First-principles data

YZr$_2$N$_3$ [No. 139], +1% isotropic strain within the (001) plane by r²SCAN => lattice parameter a 3.344 Å, unit-cell parameter c 13.95 Å, density 6.670 g cm⁻³, nearest-neighbor distance averaged over all atoms 2.280 Å, minimum first-shell distance around Y 2.365 Å, longest center-to-vertex distance in the Y coordination polyhedron 2.391 Å
Mg$_3$ZnSe$_4$ [No. 38], -2% isotropic strain within the (010) plane by r²SCAN+D4 => computed bandgap 2.8 eV
BaSrTe$_2$ [No. 123] by DFT-LDA => ⟨ε$_∞$⟩ 6.138, direction-averaged n(0) 2.478, n$_e$ − n$_o$ -0.002
Zn$_2$CdHgS$_3$Se [No. 6], -1.2% isotropic strain within the (001) plane by PET-OMAD-S (machine-learned potential) => strain energy 1.968 meV/atom, average in-plane stress (tensile positive) -1.163 GPa
In5As4Sb [I-4m2], +2.4% uniaxial strain along [001], other dimensions held by DFT-LDA => computed bandgap 0.0 eV
TiPtS$_3$Se [No. 156], +0.8% isotropic strain within the (0001) plane by r²SCAN+D3(BJ) => lattice parameter a 3.551 Å, unit-cell parameter c 11.00 Å, density 5.779 g cm⁻³, nearest-neighbor distance averaged over all atoms 2.436 Å, minimum first-shell distance around Pt 2.397 Å, longest center-to-vertex distance in the Pt coordination polyhedron 2.471 Å
Ba$_2$SeH$_2$ [No. 164] by GGA-PBEsol => softest optical mode frequency at q = 0 (negative if unstable) 71.72 cm-1, ⟨ε$_∞$⟩ 4.624, direction-averaged n(0) 2.151, n$_e$ − n$_o$ -0.005
Rb$_2$NbMnF$_6$ [No. 225] by SCAN+rVV10 => volume per atom 16 Å^3/atom
RbK2Br3 [P-3m1], keeping the RbK2I3 lattice by evGW@r²SCAN => computed direct gap E$_g$,dir 7.643 eV
MgAgAs [No. 129] by HSE => computed bandgap 0.0 eV
TaPt [No. 51] by HSE => E$_{form}$ -0.7 eV per atom
lithium niobate-type zinc metagermanate, uniaxial [11$\bar{2}$0] strain of -1% by GGA-PBEsol => volume per atom 10 Å^3/atom
Ga$_2$Al$_2$PAs$_3$ [No. 42], +1.5% isotropic strain within the (001) plane by OFR2 => strain energy 3.665 meV/atom, average in-plane stress (tensile positive) 1.749 GPa
K$_2$HfTeO$_6$ [No. 225] by DFT-LDA (remark: doubtful) => harmonic average of the effective mass of holes over crystal directions 1.389 mₑ
Ag$_2$ScGe [No. 123] by r²SCAN => density of states N(E) averaged over approximately E$_F$ ± 0.2 eV 0.532 states/eV per atom, Drude plasma energy ħω_p averaged over directions 5.441 eV, free-carrier plasma energy in the ab plane 5.149 eV, Drude plasma energy ħω_p along the c axis 5.982 eV, ⟨ρλ⟩ (orientational average) 10.99 10⁻¹⁶ Ω m², basal-plane ρλ 12.97 10⁻¹⁶ Ω m²
In4N3P [I-42m] by HSE => computed direct gap E$_g$,dir 0.287 eV